formula, symmetry, case, functional, remark, result
rhombohedral LiCaRuGa₃, R3m, -, DFT-LDA, -, density of states within about 0.2 eV of the Fermi level 0.625 states/eV per atom
CrSnO2, P63/mmc, -, PBEsol+SOC, "doubtful: the average over energy may be far from the value at the Fermi level itself, and can even change the other way", density of states within about 0.2 eV of the Fermi level 0.131 states/eV per atom
Nb3Rh, Pm-3n, "+1.5% biaxial strain in the (001) plane, other dimensions held", r2SCAN meta-GGA, -, "density of states within about 0.2 eV of the Fermi level 0.653 states/eV per atom; energy relative to the unstrained cell 11.85 meV/atom; mean in-plane stress, positive in tension 7.189 GPa"
orthorhombic BaGa, Imma, -, r2SCAN meta-GGA, -, "density of states within about 0.2 eV of the Fermi level 0.647 states/eV per atom; mean Fermi velocity 4.319 10⁵ m/s; Drude plasma energy (mean over directions) 3.327 eV; resistivity times mean free path, ρλ (mean over directions) 21.93 10⁻¹⁶ Ω m²"
Zr2Nb, I4/mmm, -, WC, -, density of states within about 0.2 eV of the Fermi level 1.651 states/eV per atom; mean Fermi velocity 3.491 10⁵ m/s
tetragonal Ta₂Al, I4/mmm, -, r2SCAN meta-GGA, -, density of states within about 0.2 eV of the Fermi level 0.882 states/eV per atom; mean Fermi velocity 3.258 10⁵ m/s
cubic Au₇Rh, Fm3̄m, lattice parameters set to Ir₇Rh values, HSE12s+SOC, -, density of states within about 0.2 eV of the Fermi level 0.363 states/eV per atom
orthorhombic Zr₂AuB₂, Cmmm, lattice parameters set to Ti₂AuB₂ values, DFT-LDA, -, density of states within about 0.2 eV of the Fermi level 0.356 states/eV per atom
monoclinic Ag₂Te₂Se, C2/m, +1.2% [100]/[010] shear strain, DFT (PBEsol), -, density of states within about 0.2 eV of the Fermi level 0.547 states/eV per atom; energy relative to the unstrained cell 0.010 meV/atom; shear stress 0.016 GPa
orthorhombic PdCd, Pnma, -, TM, -, density of states within about 0.2 eV of the Fermi level 0.409 states/eV per atom
rhombohedral YTaN₂, R3̄m, -, HSE06 hybrid DFT, -, density of states within about 0.2 eV of the Fermi level 0.272 states/eV per atom; mean Fermi velocity 7.199 10⁵ m/s; shear modulus (Hill average) 158.3 GPa; Young's modulus (Hill average) 394.9 GPa; elastic constant C11 455.9 GPa; elastic constant C12 143.5 GPa
rhombohedral Ba₂CoSn, R3m, -, HSE06 hybrid DFT, -, density of states within about 0.2 eV of the Fermi level 0.342 states/eV per atom; spin polarisation near the Fermi level -14.47 %; largest spin moment on one atom 2.026 μB
cubic Nb₃Ir, Pm3̄n, -, HSE06 hybrid DFT, -, density of states within about 0.2 eV of the Fermi level 0.397 states/eV per atom
TaAlCu4, F-43m, -, r²SCAN+rVV10, -, density of states within about 0.2 eV of the Fermi level 0.844 states/eV per atom
tetragonal Ir₂CuZn, P4mm, "+1.5% strain along [100], no Poisson relaxation", HSE06 hybrid DFT, -, "density of states within about 0.2 eV of the Fermi level 0.470 states/eV per atom; mean Fermi velocity 4.897 10⁵ m/s; energy relative to the unstrained cell 3.801 meV/atom; uniaxial stress, positive in tension 5.929 GPa"
Ge5C, I-4m2, -, TASK, -, density of states within about 0.2 eV of the Fermi level 0.033 states/eV per atom
PdNi2InSb, P3m1, at 5 GPa, AM05, -, density of states within about 0.2 eV of the Fermi level 0.504 states/eV per atom
tetragonal Al₄AuCu, I422, lattice parameters set to Mg₄AuCu values, DFT-LDA, doubtful, density of states within about 0.2 eV of the Fermi level 0.417 states/eV per atom
CoIn, Pm-3m, -, AM05, -, density of states within about 0.2 eV of the Fermi level 0.745 states/eV per atom; mean Fermi velocity 3.050 10⁵ m/s; spin polarisation near the Fermi level 28.74 %; largest spin moment on one atom 0.264 μB
MgAgInSn, P3m1, on the lattice of MgPdInSn, r2SCAN meta-GGA, -, "density of states within about 0.2 eV of the Fermi level 0.269 states/eV per atom; mean Fermi velocity 9.274 10⁵ m/s; Drude plasma energy (mean over directions) 5.566 eV; Drude plasma energy (in the basal plane) 5.700 eV; Drude plasma energy (along c) 5.290 eV; resistivity times mean free path, ρλ (mean over directions) 16.89 10⁻¹⁶ Ω m²"
YRuGe3, I4mm, -, DFT-LDA, -, density of states within about 0.2 eV of the Fermi level 0.346 states/eV per atom
rhombohedral Ta₂W₄Mo, R3̄m, uniaxially strained by +1.6% along [0001], WC, -, density of states within about 0.2 eV of the Fermi level 0.381 states/eV per atom
cubic Mg₂AuAg, Fm3̄m, -, r²SCAN+SOC, -, density of states within about 0.2 eV of the Fermi level 0.261 states/eV per atom; mean Fermi velocity 12.73 10⁵ m/s
tetragonal ScAl₂Si, I4̄m2, -, OFR2, -, density of states within about 0.2 eV of the Fermi level 0.342 states/eV per atom; mean Fermi velocity 6.386 10⁵ m/s
monoclinic tungsten diarsenide, C2/m, uniaxially strained by +1% along [010], WC, -, density of states within about 0.2 eV of the Fermi level 0.403 states/eV per atom
hexagonal V₃Cu₄, P6/mmm, -, vdW-DF-cx, -, density of states within about 0.2 eV of the Fermi level 0.679 states/eV per atom
TiV3C2N2, I4/mmm, -, HSE12s, -, density of states within about 0.2 eV of the Fermi level 0.496 states/eV per atom
orthorhombic ordered Ta₀.₅Nb₀.₅, Cmmm, -, MS-B86bl, -, density of states within about 0.2 eV of the Fermi level 1.405 states/eV per atom; mean Fermi velocity 5.425 10⁵ m/s
tetragonal LaMo₂Ga₂C, P4/mmm, -, LDA (VWN), -, density of states within about 0.2 eV of the Fermi level 0.478 states/eV per atom
WMo, Cmmm, -, AM05, -, density of states within about 0.2 eV of the Fermi level 0.540 states/eV per atom; mean Fermi velocity 7.773 10⁵ m/s
cubic Ni₂In, Fd3̄m, lattice parameters set to Cu₂In values, MS-PBEl, -, density of states within about 0.2 eV of the Fermi level 1.163 states/eV per atom; spin polarisation near the Fermi level -41.12 %; largest spin moment on one atom 0.289 μB
tetragonal HfNi₂Si₂, I4/mmm, uniaxially strained by -2% along [001], DFT (PBEsol), -, "density of states within about 0.2 eV of the Fermi level 0.490 states/eV per atom; Drude plasma energy (mean over directions) 5.497 eV; Drude plasma energy (in the basal plane) 4.861 eV; Drude plasma energy (along c) 6.586 eV; resistivity times mean free path, ρλ (mean over directions) 9.539 10⁻¹⁶ Ω m²; resistivity times mean free path, ρλ (in the basal plane) 11.42 10⁻¹⁶ Ω m²"